DFT results

Q: What does PBEsol give for a neutral In-on-P antisite in rock-salt InP (space group Fm-3m) (32-atom cell)?
A: The density of states within about 0.4 eV of the Fermi level is 0.383 states/eV per atom.

Q: What does PET-OMAD-S (machine-learned potential) give for the (110) surface of PtPdGeSi (space group Pmc21) (9.3 Å film)?
A: The surface energy is 1.11 J/m2.

Task: estimate the RPBE result for hexagonal Rb2Mg2Br3I3 (space group P-6m2).
Answer: formation energy -1.46 eV/atom

Q: What does SevenNet-0 (machine-learned potential) give for triclinic Al2B2AsP2Sb (space group P1)?
A: The volume is 18.2 Å³/atom.

Task: estimate the PBEsol result for trigonal TiMoC (space group P3m1) (remark: doubtful: the cell is unstable against strain in DFT).
Answer: elastic constant C11 422.9 GPa, elastic constant C12 159.1 GPa, elastic constant C13 123.7 GPa, elastic constant C33 415.4 GPa and elastic constant C44 3.43 GPa

Q: What does PET-OMAD-S (machine-learned potential) give for tetragonal YPbPSe (space group P4/mmm)?
A: The formation energy is -1.00 eV/atom.

Task: estimate the PW91 result for a (11-20)-oriented surface of rhombohedral PbSnSTe (space group R3m) (4.4 Å slab).
Answer: electron affinity 3.51 eV

Q: What does PBEsol give for a (100)-oriented surface of monoclinic GeSiN2O (space group P21) (14.4 Å slab)?
A: The electron affinity is 3.90 eV.

Task: estimate the LAK result for monoclinic KLiMnO2 (space group C2/m).
Answer: largest spin moment on one atom 4.335 μB

Q: What does r2SCAN give for strontium at the barium position (Sr_{Ba}) in ThCr2Si2-type BaRh2As2 (space group I4/mmm) (1/5 substitution)?
A: The density of states within about 0.4 eV of the Fermi level is 0.655 states/eV per atom.

Task: estimate the PBEsol result for the (100) surface of tetragonal BaFe2As2 (space group I4/mmm) (7.8 Å film) (remark: doubtful).
Answer: mean distance to the nearest neighbour 2.458 Å, distance between the film's outermost nuclei 5.553 Å and shortest distance between two atoms 2.222 Å

Q: What does PBE+D3 give for triclinic ZnCd3Se4O12 (space group P-1) (remark: doubtful: it includes the strain energy of another functional's geometry)?
A: The energy of mixing from CdSeO3 and ZnSeO3 in the Pnma structure is 4.527 meV/atom.